Computed values

At the DFT (PBEsol) level, CaSe3 (Pc) shows an arithmetic mean of the Voigt and Reuss shear moduli of 17.02 GPa, an E_VRH of 44.71 GPa, a ν_VRH of 0.313, a vL (polycrystal) of 3.673 km/s, a transverse sound velocity vt of the polycrystalline aggregate of 1.915 km/s and an elastic Debye temperature θD of 218.8 K.
At the PET-OMat-S (machine-learned potential) level, GaLi2BS4 (I-4, tetragonal) shows an arithmetic mean of the Voigt and Reuss shear moduli of 27.69 GPa, an E_VRH of 70.78 GPa, an elastic constant C11 of 86.72 GPa, an elastic constant C12 of 27.65 GPa, an elastic constant C13 of 45.15 GPa and an elastic constant C33 of 68.72 GPa.